We ran DFT-PBE on trigonal SnGe2Se3 (P-3m1, No. 164) (+3% biaxial strain in the (0001) plane, other dimensions held) and found that its calculated electronic band gap is 0.00 eV.